Calculated properties

* hydroxylated monoclinic ZrO2(-111), with 4.5 bridging OH per nm², surface Zr atom (bonded to 6 O, and to N of the adsorbate; 1.1 Å below the adsorbate-free surface's top heavy atom) beside intact adsorbed Zr(NMe2)4, coverage 0.75 per nm²: r2SCAN on r2SCAN+rVV10 geometries (remark: a bond of the surface opens) Bader effective charge of zirconium in the ground state 2.66 e, net Bader charge of the core-ionized zirconium atom, core-hole charge included 2.66 e
* gaseous Hf(SiH3)(NMe2)3, name: tris(dimethylamido)(silyl)hafnium: binary-encounter-Bethe (BEB) theory on Hartree-Fock orbitals with an ωB97M-V threshold (remark: not checked against measurements) σ_max (total electron-impact ionization) 31.5 Å², electron energy at the peak of the ionisation cross section 72 eV
* N on O's site in amorphous Ga-Zn oxide (Ga:Zn = 2:1), at an O site originally bonded to Ga at 1.83 Å, Ga at 1.84 Å, Zn at 2.02 Å: HISS (remark: a learned potential made the glass; not checked against measurements, and a related check on crystals missed; one site in one model) (+/−) level's depth below the conduction band minimum 1.72 eV, (+/−) level relative to the valence band maximum 2.40 eV
* gas-phase dissociative electron attachment e⁻ + As(NH2)(OtBu)2 → As(NH2)(OtBu) + OtBu⁻: B2GP-PLYP-D3(BJ)//ωB97X-D3(BJ) (remark: not checked against measurements) thermodynamic threshold (T = 0 K) 1.50 eV
* β-Si3N4(0001) surface terminated with 6.0 NH2 and 6.0 NH per nm², band of the symmetric N-H stretch of NH2 bonded to Si (one mode per cell) at the reacting site after the step Ru(chd)(CO)3 → Ru(chd)(CO)2* + CO (chd = 1,3-cyclohexadiene), A_cell = 1.5 nm²: DFT (PBEsol) (remark: not checked against measurements; the product may have lower forms) infrared intensity I_⊥ (per cell, field perpendicular to the surface plane) 0.5 km/mol
* gallium on the arsenic site near the Al2O3/In0.5Ga0.5As(110) interface, 3.1 Å from interface 1 toward the In0.5Ga0.5As bulk, top (110) In0.5Ga0.5As/Al2O3 boundary, bonds to 2 Ga + 2 In: HSE06 hybrid DFT (remark: one site in one model; shallow levels aren't counted) stable charge state q for E_F anywhere in the In0.5Ga0.5As band gap 0.00 e
* hydroxylated anatase TiO2(001), with 4.7 terminal OH per nm², surface O atom (bonded to Ti, and to Zr of the adsorbate; 0.3 Å above the adsorbate-free surface's top heavy atom) beside the adsorbed product of the step O-H* + Zr(NMe2)4 → O-Zr(NMe2)3* + HNMe2, coverage 0.78 per nm²: r2SCAN+rVV10 (remark: the real surface's full reconstruction is left out; the product may have lower forms) r(O-Ti) 1.85 Å, O(surface)-Zr(adsorbate) bond distance 1.98 Å
* a-In–Ga–Zn–O with cation ratio In:Ga:Zn = 3:1:1, In atom (bonded to 5 O; to 6 O without the defect; 2.01 Å from the defect) at an O vacancy (charge 0; the missing O was bonded to 3 In; nearest metals In at 1.7 Å, In at 1.9 Å, In at 2.0 Å, In at 3.6 Å and Zn at 3.7 Å): r2SCAN meta-GGA (remark: not checked against measurements; a learned potential made the glass; with the core hole its sign may differ) initial-state contribution to the In 1s binding energy shift from the average over In atoms in the defect-free film 0.80 eV, change in the atom's initial-state In 1s binding energy on introducing the defect 0.48 eV
* amorphous indium-gallium oxide (2:1 In:Ga), In atom (with a share of the trapped electrons; neighbours O at 2.12, 2.23, 2.28 and 2.43 Å; nearest metal Ga at 2.96 Å; 1.72 Å from the defect) at an O vacancy (charge 0; the missing O was bonded to 2 In and 1 Ga; nearest metals In at 1.7 Å, Ga at 1.9 Å, In at 2.4 Å, In at 3.4 Å and In at 3.4 Å): HSE06 on r2SCAN geometries (remark: such values missed their lab check, which had only other elements; a learned potential made the glass; it may ionize in a larger cell) ¹¹⁵In quadrupole coupling C_Q (eQV_zz/h) -310 MHz, EFG tensor asymmetry 0.42
* Ag diffusion along the Σ11 (113)[1-10] symmetric tilt grain boundary in fcc Rh: RPBE (remark: the same calculation in r2SCAN missed its lab check) relative energy of substitutional Ag, referenced to the most stable Ag state there 0.00 eV, excess energy of the Ag_Rh–V_Rh defect complex over the most favorable Ag state there 1.11 eV
* amorphous SiBCN with 8% H (modelled as Si28B24N54C8H10), one Xe atom, at one cell's lowest site, centred 2.68 Å from the nearest atom of the undisturbed glass, closest contact Xe to H 2.74 Å: r2SCAN+rVV10 (remark: not checked against measurements; the glass is a bond-switching model; bonds of the glass change; counted from a lower form of the glass) gas insertion energy E_ins (w.r.t. the free gas, negative for binding) 0.28 eV, change in zero-point energy on dissolution 0.02 eV
* (101) surface of α-cristobalite SiO2 with 4.9 Q³ silanols per nm², reaction O-Si(NCO)3* + H2O → O-Si(NCO)2(OH)* + HNCO (co-reactant's ligand exchange; following O-H* + Si(NCO)4 → O-Si(NCO)3* + HNCO; the grafted Si is bonded to one O of the surface), lateral cell size 1.63 nm²: HSE06-D3(BJ)//r2SCAN+rVV10 (remark: not checked against measurements) adsorption energy E_ads of the reactant (negative = exothermic) -0.74 eV, E(separated products) − E(separated reactants) -0.23 eV, E_rxn at the preferred site among those considered (non-interacting reactants to non-interacting products) -0.34 eV, energy of reaction with all products still adsorbed, relative to the isolated reactants -0.72 eV, energy required to desorb the gaseous product 0.50 eV